Calculated properties

- chalcopyrite ZnGeAs2 (I-42d), Ir substituting for Zn, 1 in 8: r2SCAN lattice constant a 5.702 Å, lattice constant c 11.11 Å, mean distance from the doped site to its 4 nearest neighbours 2.355 Å, change in volume per atom 0.177 %
- LuCuAs₂ (#129), (100) face, d_slab = 3.8 Å: r2SCAN+SOC (remark: doubtful: it includes the strain energy of another functional's geometry) surface energy 1.02 J/m²
- Au₇Ag₃ (#12): r2SCAN (remark: doubtful: the k-mesh, or the interpolation on it, may be too coarse) lattice constant a 14.80 Å, lattice constant b 4.068 Å, lattice constant c 5.895 Å, β of the conventional cell 100.4 °
- CoRu₃Cu₃ (#44): r2SCAN density of states within about 0.4 eV of the Fermi level 0.771 states/eV per atom, spin polarisation near the Fermi level -16.65 %, largest spin moment on one atom 1.949 μB
- HfTaGe (#129), (001) face, d_slab = 14.8 Å: HSE06 calculated band gap 0.00 eV
- SrZnOTe (#186), (11-20) face, d_slab = 8.3 Å: N12 electron affinity 2.10 eV
- WMoS₂Te₂ (#11), P_S center (next to 3 W), substitution level 1/8: r2SCAN+rVV10 substitution energy 1.58 eV
- La4In2O (I4/mmm), (100) surface, 9.8 Å film: r2SCAN work function 2.61 eV